Relaxed structures from a DFT study of F on O's site next to F on O's site in ZrO2 (P21/c); on the O site with 3 Zr at a mean 2.09 Å and the O site with 3 Zr at a mean 2.09 Å

They can include metastable forms, forms that only their symmetry keeps from distorting, and reference structures, such as a clean host or a free molecule. Many lattices were held, and may come from another functional. Learned potentials proposed many of the starting structures, and made any amorphous part.

A supercell with the defect (2 F, 94 O and 48 Zr atoms, charge +1, net moment 1 μB), relaxed in HSE06:
144
Lattice="-4.2917 -10.4497 -5.2508 4.2917 -10.4497 5.2508 -11.1685 5.2249 5.2802" pbc="T T T"
Zr -3.388 -10.233 -3.724
O -4.951 -9.111 -2.74
O -4.506 -11.799 -2.504
O -4.507 -6.572 -2.484
O -2.608 -14.766 -1.841
O -2.623 -9.551 -1.827
O -7.776 -9.55 -1.83
O -2.639 -4.336 -1.827
Zr -6.072 -10.672 -1.539
Zr -6.071 -5.439 -1.512
Zr -3.805 -13.291 -1.105
Zr -8.965 -8.057 -1.084
Zr -3.816 -8.061 -1.091
O -2.101 -17.37 -0.773
O -7.254 -12.173 -0.777
O -2.123 -12.14 -0.766
O -12.418 -6.956 -0.769
O -2.111 -6.952 -0.779
O -7.261 -6.931 -0.765
O -0.226 -19.63 -0.118
O -5.38 -14.399 -0.113
O -0.229 -14.397 -0.121
O -10.522 -9.184 -0.101
O -5.383 -9.19 -0.113
O -0.222 -9.172 -0.134
O -10.556 -3.979 -0.116
O -0.237 -3.955 -0.122
O -5.428 -3.946 -0.093
O -4.926 -11.714 0.124
O -10.083 -6.501 0.135
O -4.926 -6.494 0.143
O -3.045 -13.963 0.791
O -3.056 -8.758 0.844
O -8.183 -8.738 0.811
O -13.357 -3.512 0.819
O -8.206 -3.493 0.771
O -3.068 -3.51 0.798
Zr -1.334 -18.063 1.114
Zr -6.502 -12.849 1.105
Zr -1.329 -12.841 1.105
Zr -11.647 -7.621 1.124
Zr -6.488 -7.611 1.118
Zr -1.33 -7.619 1.102
Zr -11.666 -2.383 1.138
Zr -1.349 -2.393 1.093
Zr -6.471 -2.439 1.196
Zr -4.241 -15.451 1.529
Zr 0.897 -15.445 1.533
Zr -4.268 -10.277 1.47
Zr -9.391 -10.227 1.548
Zr 0.932 -10.218 1.492
Zr -9.402 -5.007 1.539
Zr -4.229 -5.007 1.535
Zr 0.909 -5.005 1.524
Zr -4.249 0.23 1.527
O -7.66 -11.332 1.849
O -7.69 -6.114 1.846
O -2.53 -6.119 1.835
O -7.681 -0.914 1.831
O -2.549 -0.902 1.838
O -2.549 -16.571 1.858
O -2.533 -11.344 1.895
O -12.848 -6.133 1.866
O -5.837 -14.344 2.519
O -0.679 -14.348 2.51
O -10.953 -9.102 2.529
O -5.704 -9.107 2.545
O -0.643 -9.103 2.501
O -10.962 -3.877 2.516
O -5.816 -3.875 2.538
O -0.662 -3.891 2.507
O -5.817 1.337 2.513
O -0.008 -11.781 2.657
O -0.201 -6.569 2.75
O -5.357 -17.026 2.755
O -10.498 -11.781 2.781
O -5.33 -11.803 2.764
O -10.502 -6.561 2.756
O -5.38 -6.548 2.774
O -5.36 -1.354 2.778
O -10.519 -1.333 2.771
O -8.634 -14.789 3.437
O -3.486 -14.728 3.422
O -8.614 -9.545 3.437
O 1.682 -9.537 3.406
O -8.629 -4.308 3.415
O -3.489 -4.346 3.441
O -8.629 0.898 3.419
F -3.453 -9.592 3.496
Zr -6.946 -15.939 3.729
Zr -6.927 -10.673 3.749
Zr -1.559 -10.715 3.662
Zr -12.075 -5.446 3.747
Zr -6.952 -5.436 3.749
Zr -1.764 -5.447 3.728
Zr -6.921 -0.215 3.744
Zr -12.068 -10.669 3.757
Zr -12.096 -0.215 3.759
Zr 0.437 -13.273 4.149
Zr -9.835 -13.285 4.18
Zr -4.793 -13.348 4.152
Zr -9.835 -8.051 4.171
Zr -4.746 -7.967 4.224
Zr 0.501 -8.048 4.157
Zr -9.83 -2.816 4.169
Zr -4.672 -2.838 4.186
Zr -9.842 2.383 4.176
O -2.966 -6.988 4.432
O -8.109 -12.172 4.476
F -3.072 -12.097 4.491
O 2.174 -12.149 4.464
O -8.112 -6.943 4.479
O -8.11 -1.704 4.473
O -1.051 -9.184 5.141
O -6.251 -9.187 5.155
O -6.236 -3.974 5.158
O -10.937 -11.717 5.411
O -5.784 -11.736 5.388
O -0.682 -11.744 5.4
O -10.939 -6.491 5.36
O -5.775 -6.52 5.39
O -0.649 -6.487 5.375
O -10.942 -1.267 5.4
O -5.778 -1.274 5.401
O -10.943 3.949 5.403
O -3.907 -8.757 6.024
O -9.041 -3.494 6.04
O -9.071 -8.727 6.071
O 1.259 -8.733 6.051
O -3.912 -3.508 6.073
O -9.06 1.7 6.058
Zr -2.188 -7.64 6.348
Zr -7.375 -7.625 6.395
Zr -7.35 -2.383 6.377
Zr -5.108 -10.239 6.802
Zr -5.115 -5.004 6.816
O -8.56 -11.347 7.116
O -8.498 -6.082 7.084
O -3.405 -6.146 7.084
O -8.548 -0.901 7.121
O -6.68 -9.111 7.783
O -6.664 -3.867 7.786
O -6.211 -6.57 8.027
Zr -7.791 -5.447 9.009
